| Compound | Symmetry | Case | Theory | Result |
|---|---|---|---|---|
| AlN | Fm-3m | -3.6% biaxial strain in the (001) plane | r2SCAN | ΔE vs. the undeformed cell 39.13 meV atom⁻¹; average of the two in-plane principal stresses (tension taken as positive) -22.87 GPa |
| NiSc2Zn3 | R-3m, no. 166 | - | PBEsol+DMFT | calculated band gap 0.00 eV |
| AsB2In2P3 | P-4m2, no. 115 | - | LDA | density of states within about 0.2 eV of the Fermi energy 0.153 states/eV per atom |
| CaPt2Zr2 | I4/mmm, no. 139 | - | rev-vdW-DF2 | density of states within about 0.2 eV of the Fermi energy 0.538 states/eV per atom |
| Al4PAsSb2 | R3m | +3.6% shear strain between [1-100] and [11-20] | SOGGA11 | ΔE vs. the undeformed cell 2.816 meV atom⁻¹; shear component of the stress tensor 0.917 GPa |
| AuBaIn2Si | I4mm, no. 107 | - | WC | density of states within about 0.2 eV of the Fermi energy 0.373 states/eV per atom |
| AlCu6Zr | P4/mmm, no. 123 | - | rMS-RPBEl | density of states within about 0.2 eV of the Fermi energy 0.547 states/eV per atom |
| HK3Te | Pm-3m, no. 221 | - | LDA | calculated minimum direct band gap 2.894 eV |
| Y2HfIn2 | Immm | - | r2SCAN | mass density 7.178 g/cm3; mean nearest-neighbor separation 3.031 Å; cell parameter a 4.477 Å; unit-cell parameter b 6.530 Å; unit cell dimension c 9.273 Å; average Hf-site bond length (4 nearest neighbors) 2.887 Å |
| GeRu2SiY | I4mm, no. 107 | (001) plane strained biaxially by +3% | PET-OMat-S (machine-learned potential) | lowest zone-centre optic mode frequency (negative when imaginary) 112.1 cm-1 |
| Mo2ZnC | P-6m2 | - | PET-OMAD-S (machine-learned potential) | VRH shear modulus G 97.48 GPa; Hill-averaged Young's modulus 251.8 GPa; second-order elastic constant C11 336.4 GPa; second-order elastic constant C12 178.2 GPa; second-order elastic constant C13 109.7 GPa; second-order elastic constant C33 350.7 GPa |
| Al2La2Se | C2/m, no. 12 | - | HISS | calculated band gap 0.00 eV |